DFT results

Within DFT (PBE), an intermetallic YGa₂(11-20) slab (P6/mmm, No. 191) (12.7 Å film) is found to have a mean distance to the nearest neighbour of 2.713 Å, a distance between the film's outermost nuclei of 11.12 Å and a shortest distance between two atoms of 2.443 Å. Within r2SCAN meta-GGA, an alpha-silver gallium oxide(11-20) slab (7.5 Å film) is found to have a mean distance to the nearest neighbour of 1.953 Å, a distance between the film's outermost nuclei of 6.068 Å and a shortest distance between two atoms of 1.836 Å. The (11-20) surface of HgZnTe2 (P3m1) (4.5 Å film) was studied in DFT (PBE), where its mean distance to the nearest neighbour equals 2.646 Å, its distance between the film's outermost nuclei equals 2.935 Å and its shortest distance between two atoms equals 2.599 Å. A two-dimensional crystal of HfTaSSe₃ (Cm, No. 8) (2 layers) was studied in PBE+D3(BJ), where its mean distance to the nearest neighbour equals 2.549 Å, its height between the outermost atoms equals 9.336 Å and its mean spacing of the layers equals 6.038 Å. A sheet of SiGe3C4 was studied in DFT (PBE), where its mean distance to the nearest neighbour equals 1.832 Å, its height between the outermost atoms equals 0.000 Å, its lattice constant a equals 6.433 Å, its mean distance from Si to its 3 nearest neighbours equals 1.803 Å and its mean distance from Ge to its 3 nearest neighbours equals 1.876 Å. A (11-20)-oriented surface of lithium niobium bismuth oxide (Li₂NbBiO₆) (R-3, No. 148) (7.8 Å film) was studied in DFT (PBEsol), where its mean distance to the nearest neighbour equals 1.934 Å, its distance between the film's outermost nuclei equals 7.124 Å and its shortest distance between two atoms equals 1.766 Å. A two-dimensional crystal of niobium tungsten sulfide (NbWS₄) (Pm, No. 6) (1 layer) was studied in PBE+D3(BJ), where its mean distance to the nearest neighbour equals 2.423 Å, its height between the outermost atoms equals 3.160 Å, its lattice constant a equals 3.241 Å and its lattice constant b equals 5.626 Å. The (11-20) surface of rhombohedral Al4C3 (R-3m) (6.7 Å film) was studied in DFT (PBE), where its mean distance to the nearest neighbour equals 1.959 Å, its distance between the film's outermost nuclei equals 5.184 Å and its shortest distance between two atoms equals 1.929 Å. an Al₃As₂Sb(11-20) slab (P3m1, No. 156) (6.3 Å film) was studied in DFT (PBE), where its mean distance to the nearest neighbour equals 2.505 Å, its distance between the film's outermost nuclei equals 5.009 Å and its shortest distance between two atoms equals 2.449 Å. Within DFT (PBE), a (110) thin film of WGeSi (about 9 Å thick, with Sn for the outermost Ge) is found to have a mean distance to the nearest neighbour of 2.614 Å, a height between the outermost atoms of 8.784 Å and a distance from a replaced site to the nearest atom of the rest of the film of 2.820 Å. Within DFT (PBEsol), a (100)-oriented surface of sodium zinc arsenide (NaZnAs) (P4/nmm, No. 129) (10.3 Å film) is found to have a mean distance to the nearest neighbour of 2.663 Å, a distance between the film's outermost nuclei of 8.501 Å and a shortest distance between two atoms of 2.401 Å. A (11-20)-oriented surface of potassium niobium sulfide (KNbS₂) (P6₃/mmc, No. 194) (3.4 Å film) was studied in DFT (PBEsol), where its mean distance to the nearest neighbour equals 2.620 Å, its distance between the film's outermost nuclei equals 2.747 Å and its shortest distance between two atoms equals 2.434 Å.